DFT results

* Pm-3n W(111) on R3m InSe(0001): r2SCAN+rVV10 with HSE06 band edges (remark: this method failed a lab check: a barrier's change between two metals on one substrate) electron barrier 0.73 eV, hole barrier 0.39 eV